Compound & Symmetry & System & Method & Remark & Result \\
\hline
SiO2/Si3N4 & - & N dangling bond (backed by two Si) with Se in place of the N (charge +2; 5.3 Å into the amorphous Si3N4 from the interface; nearest its centre are Se at 0.0 Å, N at 1.9 Å and Si at 2.3 Å) in a stack & PBEsol on HSE06 geometries & atoms' shifts narrowly missed their lab check; one small model of the interface & initial-state N 1s BE shift due to the defect for the atom with the lower of 2 distinct values 3.2 Å from its center 0.64 eV; defect-induced chemical shift of the nitrogen 1s binding energy (initial state, one atom, higher-valued of 2 environments at 3.2 Å from the defect centre) 1.02 eV; initial-state N 1s BE shift due to the defect for the atom with the lower of 2 distinct values 3.4 Å from its center 0.98 eV; defect-induced chemical shift of the nitrogen 1s binding energy (initial state, one atom, higher-valued of 2 environments at 3.4 Å from the defect centre) 1.14 eV; initial-state Si 2p BE with the defect minus that without it, for one atom 3.4 Å from the defect center 1.05 eV; initial-state N 1s BE shift due to the defect for the atom with the lower of 2 distinct values 3.5 Å from its center 0.99 eV \\
ZrSi2 & Cmcm & solute Au atoms, rich limits set by the pure elements or spontaneous vacancies, ignoring other compounds & RPBE on r2SCAN geometries & the same calculation in r2SCAN missed its lab check & activation energy for Zr-vacancy-mediated diffusion at equilibrium under Zr-rich conditions, referenced to the most stable site 10.87 eV; equilibrium activation energy Q for diffusion via Si vacancies in the Zr-rich limit, measured from its lowest-energy site 1.43 eV; equilibrium activation energy Q for diffusion via Zr vacancies in the Si-rich limit, measured from its lowest-energy site 6.72 eV; activation energy for Si-vacancy-mediated diffusion at equilibrium under Si-rich conditions, referenced to the most stable site 2.26 eV \\
theta-Al2O3 & - & Hf–N defect pair (Hf_Al–N_O), charge -1, spin 1/2, on the Al site with 6 O at a mean 1.93 Å and the O site with 4 Al at a mean 1.93 Å, about Cs symmetry, nucleus: O with 2 Al at 1.75 to 1.80 Å and 1 Hf at 2.04 Å, 2.04 Å from the atom with the most spin, mean of 2 alike & r2SCAN on HSE06 geometries & - & eQV_zz/h at the ¹⁷O nucleus -1.50 MHz; spin density integrated over the atom's Voronoi cell 0.077 electrons \\
amorphous In-Zn-O with In:Zn = 2:1 & - & O atom (of a hydroxyl; neighbours Zn at 1.98 Å (which has 4 O), In at 2.21 Å (3 O); H at 0.980 Å; 0.98 Å from the defect) at interstitial H (charge -1; as a hydroxyl; nearest metals Zn at 2.4 Å, In at 2.5 Å, Zn at 2.6 Å, In at 2.8 Å and In at 3.1 Å) & HSE06 ΔSCF on r2SCAN geometries & a learned potential made the glass; metals trap two of the electrons, and in HSE06 such forms are almost never as stable as charge +1; includes a lasting rearrangement of the glass; without the cell's charged background, about 0.2 eV higher per unit of positive charge & O 1s binding energy relative to the average for oxygen in the defect-free film 0.96 eV \\
an interstitial H2 molecule in amorphous In-Ga oxide (In:Ga = 1:2) & - & mean over sites beside voids & HISS + transition-state theory with r2SCAN prefactors & a learned potential made the glass; not checked against measurements & lg of the lowest-barrier H2 hop rate in s⁻¹ at 100 °C and charge 0 -0.3; lg of the lowest-barrier H2 hop rate in s⁻¹ at 250 °C and charge 0 3.3; lg of the lowest-barrier H2 hop rate in s⁻¹ at 400 °C and charge 0 5.3 \\
aqueous cleavage of the Si-Si bond of SiH2-Si on an edge of a ten-atom cage cut from silicon and capped with H, as on a (100) face (a cluster model of silicon) by acid hydrolysis with H3O⁺ & - & 3 further explicit waters, etchant at 1 mol/L, direct path with no adduct & r2SCAN-D4/SMD//B3LYP-D4 & this method missed its lab check; probably too high, as the hydronium must stay beside the bond & reactant-complex free energy at 25 °C, referenced to the free reactants 35.3 kJ mol⁻¹; Gibbs free energy of the transition state (Si–O formation, Si–Si cleavage and 2 H transfers) relative to the separated reactants at 25 °C 166.2 kJ mol⁻¹; relative Gibbs energy of the post-reaction complex (25 °C, separated reactants as zero) 11.0 kJ mol⁻¹ \\
tetragonal (P42/nmc) Hf0.5Zr0.5O2 co-doped with 6.25 at.% Ca and 12.5 at.% Ta (cation basis) & - & stress-free, one quasi-random Hf13Zr13Ta4Ca2O64 cell & HSE06 & not checked against measurements; the tetragonal cell is distorted, and is tetragonal only on average & average ion-clamped dielectric constant ε∞ 4.48 \\
gaseous PCl2(NEt2) & - & name: dichloro(diethylamino)phosphine & CCSD(T)//ωB97X-D3(BJ) & not checked against measurements; the ion is at best metastable & adiabatic ionization energy 8.45 eV \\
the product complex of the gas-phase abstraction Ru(cod)(CO)3 + NH2 → Ru(cyclo[CH2CH2CHCHCH2CHCHCH])(CO)3 + NH3 & - & doublet; cod: 1,5-cyclooctadiene & PBE0-D3(BJ)//ωB97X-D3(BJ) & not checked against measurements & relative enthalpy ΔH at 298 K (isolated reactants taken as zero) -104.8 kJ mol⁻¹ \\
Al2O3-covered GaN(0001) & - & Al atom (bonded to 4 O at 1.73 to 1.83 Å; 2.3 Å from the defect's centre; 2.1 Å into the amorphous Al2O3 from the interface at the Ga face (0001) of GaN) at an O vacancy with added 2 H (charge +4; 1.7 Å into the amorphous Al2O3 from the interface at the Ga face (0001) of GaN) in a stack & PBEsol ΔSCF on HSE06 geometries & atoms' shifts narrowly missed their lab check; one small model of the interface; the glass has partly ordered; includes a wider rearrangement of the stack; the passivant doesn't stay bonded at the defect; the frozen core made Al's shifts 12% off in test molecules & Al 2p binding energy shift with respect to the same atom without the defect 2.03 eV; initial-state component of the Al 2p CLS vs. the same atom in the defect-free cell 2.02 eV; final-state relaxation contribution to the Al 2p BE shift vs. the same atom with no defect 0.01 eV \\
8-formula-unit BaTiO3 perovskite supercell with 1 Y substituted for Ti and 1 F for O & - & lowest arrangement found, stress-free, space group P1 & r2SCAN+rVV10 & not checked against measurements & largest barium shift from the ideal position 0.18 Å \\
W on Hf's site near the interface of amorphous HfO2 on monolayer WS2 & - & 2.3 Å into the amorphous HfO2 from interface 1, at a site bonded to 6 O, Fermi level at the VBM of monolayer WS2, against bcc W and hcp Hf & r2SCAN+rVV10 & one site in one model; not converged with the cell's size; not checked against measurements & formation energy of the defect with charge q = +2 1.74 eV \\
wurtzite GaN with Ca on 4.17% of the cation sites and Ge on 4.17% of the cation sites & - & stress-free, one quasi-random Ga44Ca2Ge2N48 cell & r2SCAN+rVV10 & - & mean basal-plane Born effective charge of Ga (⊥ c) 2.64 e; average cc component of the Born effective charge tensor of Ga 2.77 e; mean basal-plane Born effective charge of Ca (⊥ c) 2.16 e; average cc component of the Born effective charge tensor of Ca 2.29 e; mean basal-plane Born effective charge of Ge (⊥ c) 3.09 e; average cc component of the Born effective charge tensor of Ge 3.20 e \\
amorphous In-Ga-Zn oxide (In:Ga:Zn = 1:2:1) & - & Ga atom (neighbours O at 1.88, 1.89, 1.89, 1.92 and 2.24 Å; nearest metal Zn at 2.92 Å; 2.38 Å from the defect) at interstitial H (charge +1; as a hydroxyl; nearest metals Ga at 2.4 Å, Ga at 2.4 Å, Zn at 2.6 Å, Zn at 2.7 Å and In at 2.8 Å) & r2SCAN & such values missed their lab check; a learned potential made the glass; the sign means little, as η is near 1 & quadrupole interaction constant C_Q of the ⁷¹Ga nucleus 16.3 MHz; asymmetry ηQ of the quadrupole coupling tensor 0.98 \\
HfO2(-111) (monoclinic, hydroxylated, 2.3 terminal OH nm⁻² + 2.3 bridging OH nm⁻²) & - & Co atom (in C5H5Co; bonded to 5 C, and to 2 O of the surface) of the adsorbed product of the step O-H* + CoCp2 → O-Co(C5H5)* + CpH, coverage 0.76 per nm² & r2SCAN on r2SCAN+rVV10 geometries & the product may have lower forms & Co Bader charge (ground state) 0.83 e; local spin moment ms(Co) in the ground state 0.89 μ_B \\
lanthanum-substituted tetragonal HfO2 (P42/nmc) with a cation doping level of 12.5%, a compensating vacancy concentration of 3.12% of O sites and sequential dopant filling of adjacent cation layers parallel to (010) of the ferroelectric phase & - & stress-free, Hf28La4O62 cell & r2SCAN+rVV10 & the tetragonal cell is distorted, and is tetragonal only on average & average Born effective charge of La 4.22 e; average Born effective charge of Hf 5.21 e; average Born effective charge of O -2.63 e \\
GaP (F-43m) with Be on 1.56% of the Ga sites (3.9×10²⁰ cm⁻³) & - & periodic array of neutral dopants, at the undoped r2SCAN lattice, no spin-orbit coupling & LAK on r2SCAN geometries & not checked against measurements & M_rms·V_cell for dopant scattering of holes (q = 0.50 Å⁻¹, states 0.20 eV from Ev) 22 eV Å³ \\
alpha-Ga2O3 & R-3c & Mn on Ga's site, charge +1, 3 unpaired electrons, no free-carrier scattering, 1e20 defects/cm³ & PBEsol (partly with r2SCAN force constants) + T-matrix and Boltzmann transport & the same calculation in r2SCAN missed its lab check on dopants that give free carriers; the defect's scattering is probably a little low; leaves out scattering by the defect's spin or reorientation & 300 K lattice thermal conductivity k⊥c 14.5 W m-1 K-1; lattice contribution to the thermal conductivity in the c direction at 300 K 15.1 W m-1 K-1 \\
GaP & F-43m & In on Ga's site at the Ga core of the 30° Shockley partial, Burgers vector 1/6⟨112⟩, line along ⟨110⟩, glide plane (111), core structure: glide set, with its core atoms paired along the line, one defect per 15.4 Å of line & r2SCAN & - & d_min(In–X) in bulk, X = any neighboring atom, charge state 0 2.50 Å; Lowdin charge of In, bulk defect in charge state 0 0.32 e; relaxation volume Ω_rel in the bulk for charge state 0 10.0 Å³ \\
monoclinic ZrO2 & - & F–N defect pair (F_O–N_O), charge +1, spin 1/2, on the O site with 3 Zr at a mean 2.09 Å and the O site with 3 Zr at a mean 2.09 Å, about C1 symmetry, nucleus: O with 3 Zr at 2.04 to 2.18 Å, 2.73 Å from the atom with the most spin & PBEsol on HSE06 geometries & this charge is never the stable one; the sign means little, as η is near 1 & eQV_zz/h at the ¹⁷O nucleus -0.84 MHz \\
H interstitial in an amorphous In-Ge mixed oxide (In:Ge = 5:1 by moles of metal) & - & mean over sites & DD-PBE0 & a learned potential made the glass; not checked against measurements; leaves out levels buried in the valence band, so may be too shallow; some of its traps are shallow in r2SCAN, and may ionise in a larger cell & KS defect level (filled) relative to CBM, q = -1, hydroxyl configuration beside two trapped electrons -1.71 eV \\
reactant complex of the gas-phase reaction MoCp2 + cyclo[NHSiH2NHSiH2] → MoH(cyclo[NSiH2NHSiH2])Cp2 & - & triplet; second reactant: a molecular model of a silazane ring of two Si; surface modeled: silicon nitride & ωB97M-V//ωB97X-D3(BJ) & not checked against measurements; a structure keeps a stray imaginary mode & relative enthalpy ΔH at 298 K (isolated reactants taken as zero) -20.4 kJ mol⁻¹ \\
H_i near the Al2SiO5/GaN(0001) interface & - & 2.8 Å into the amorphous Al2SiO5 from interface 2, the N face, (000-1), of GaN against Al2SiO5, bonded to 1 O at charge +1, bonded to 1 Al at charge -1, Fermi level at the VBM of GaN, against H2 molecules & HISS & one site in one model; not converged with the cell's size; not checked against measurements & formation energy of the defect with charge q = -1 4.09 eV \\
amorphous InGaZnO4 surface model (OH coverage = 6.9 nm⁻²) & - & band of the skeletal bend at Si bonded to four O (mixed with the skeletal bend at O bonded to C and Si; the lower in wavenumber of 2 such; 5 modes per cell) at the reacting site after the step O-H* + Si(OEt)4 → O-Si(OEt)3* + EtOH, 1.2 nm² cell & PBEsol & not checked against measurements; one small patch, and a learned potential made the glass; the product may have lower forms; less sure, as it couples to atoms that were held & infrared band strength per cell for out-of-plane polarisation 11 km/mol \\